DFT results

Calculations on PdHf₂Si₂ in P4/mbm with SevenNet-l3i5 (machine-learned potential) yield a min. optical phonon freq. at Γ (imag. as negative) of 59.10 1/cm. With rev-vdW-DF2, we obtain for Al2B5N4As3 in Imm2 a theoretical band gap Eg of 0.0 eV.